With PET-OMat-S (machine-learned potential), we obtain for a Ga$_{Ti}$ center in AlTi$_{3}$C (space group Pm$\bar{3}$m) (site fraction 1/24) a substitution energy of 2.1 eV.

With r2SCAN-L, we obtain for an Au$_{Co}$ center in Heusler GaCo$_{2}$Fe (site fraction 1/16) (remark: doubtful: it includes the strain energy of another functional's geometry) a substitution energy of 1.2 eV.